{"formula": "amorphous HfO2 with 6.7 OH per nm²", "case": "F atom (bonded to C, and to Hf of the surface) of intact adsorbed CH2F2, coverage 0.84 per nm²", "xc": "r2SCAN on r2SCAN+rVV10 geometries", "remark": "one small patch, and a learned potential made the glass", "ground-state QTAIM charge of F [e]": -0.68, "final-state Bader charge of F, including the core-hole charge [e]": 0.05, "adsorbate's uptake of Bader electrons in response to core ionisation (overstates the charge transfer)": 0.10}
{"formula": "Si(100)-(2×1), with one OH and one H on each dimer, and every OH on the same side of the row", "case": "F atom (in a molecule with no bond to the surface; bonded to C; one of 3 alike) of intact adsorbed CF3COOH, coverage 0.85 per nm²", "xc": "r2SCAN on r2SCAN+rVV10 geometries", "remark": "the surface is metastable, as it has a lower form; at best metastable, as a reacted form is lower", "ground-state QTAIM charge of F [e]": -0.66, "final-state Bader charge of F, including the core-hole charge [e]": 0.07, "adsorbate's uptake of Bader electrons in response to core ionisation (overstates the charge transfer)": 0.06}
{"formula": "AlN(0001), with three F for every four top Al atoms", "case": "F atom (bonded to H, and to Al of the surface) of intact adsorbed HF, coverage 1.00 per nm²", "xc": "r2SCAN on r2SCAN+rVV10 geometries", "remark": "the slab has an unscreened polarization field; partly dissociated, with a bond stretched by over 18%; a bond of the surface opens", "ground-state QTAIM charge of F [e]": -0.81, "final-state Bader charge of F, including the core-hole charge [e]": -0.01, "adsorbate's uptake of Bader electrons in response to core ionisation (overstates the charge transfer)": 0.19}
{"formula": "one additional F atom incorporated in an amorphous Ti₃₅Al₁₅N₅₀ matrix", "case": "in one cell, at the most stable site, with nearby atoms Al 1.77, Ti 2.05, Al 2.61 Å away", "xc": "r2SCAN", "remark": "a most stable site has a host atom moved to another place, and a lower one may have been missed; a learned potential made the glass", "F Bader charge [e]": -0.89, "approximate partial volume of F [Å^3]": 10.0, "Δμ_cell from adding F [Bohr magnetons]": 0.15, "max. host atom displacement (N moves most) [Å]": 3.03}
{"formula": "bare, unpassivated (110) InP", "case": "F atom (bonded to C; one of 6 alike) of intact adsorbed hexafluoroacetylacetone (enol), adsorbate coverage of 0.68 per nm²", "xc": "r2SCAN on r2SCAN+rVV10 geometries", "ground-state QTAIM charge of F [e]": -0.67, "final-state Bader charge of F, including the core-hole charge [e]": 0.06, "adsorbate's uptake of Bader electrons in response to core ionisation (overstates the charge transfer)": 0.18, "range (max − min) of F 1s shifts over like atoms in the initial-state approximation [eV]": 0.42}
{"formula": "fluorinated ZnO(101̄0) surface of wurtzite, 11.9 F per nm²", "case": "surface F atom (bonded to Zn, and to Al of the adsorbate; 0.1 Å above the adsorbate-free surface's top heavy atom) beside reacted AlCl3 (split into AlCl2 (on F and O) and Cl (on Zn)), adsorbate coverage of 0.75 per nm²", "xc": "r2SCAN on r2SCAN+rVV10 geometries", "remark": "the surface is metastable, as it has a lower form; other products may be lower", "ground-state QTAIM charge of F [e]": -0.84, "final-state Bader charge of F, including the core-hole charge [e]": -0.05}